Computed values

Task: estimate the r2SCAN result for MoCo2Pt in P4/mmm.
Answer: incompressibility 230 GPa

When BiOI (P4/nmm) is measured, the band gap is 1.89 eV.
Task: estimate the LDA result for tetragonal BiOI.
Answer: calculated band gap 1.3 eV

Q: What does PET-OMat-S (machine-learned potential) give for Sr3Ga in P4/mmm (remark: without LO-TO splitting)?
A: The highest-frequency Γ mode without LO–TO splitting is 102 cm-1.

Q: What does TPSS give for Mg4Sn3GeP8 in P1, triclinic?
A: The electron effective mass is 0.87 m_e.